First-principles data

* zirconium niobium antimonide ZrNbSb (Pnma), (101) slab: r2SCAN surface energy 1.6 J m⁻²
* Tl2B2Se7 (C2/c), (31-3) surface: r2SCAN surface energy 0.2 J m⁻²
* sodium calcium lutetium fluoride NaCaLuF6 (Imm2), (110) slab: r2SCAN surface energy 0.4 J m⁻²
* (041) Fe2AlB2 MAB phase surface: r2SCAN surface energy 2.2 J m⁻²